Ag2HgGeS2Te2 in Fmm2, (110) surface, 12.0 Å film by LDA -> ionization potential 5.5 eV
monoclinic HfTiS2Se2 in C2/m, No. 12, freestanding sheet, N = 4 layers by r2SCAN+D3(BJ) -> cleavage energy 0.4 J/m²
trigonal PbSi2C3 in P3m1, No. 156, neutral carbon vacancy (site 4 of 6), supercell size: 36 atoms, reference: pure elements by PBEsol+D3(BJ) (remark: doubtful: it includes the strain energy of another functional's geometry) -> defect formation energy 3.6 eV
monoclinic Mg2MnCdS2Te2 in Cm, No. 8 by LDA -> largest spin moment on one atom 4.448 μB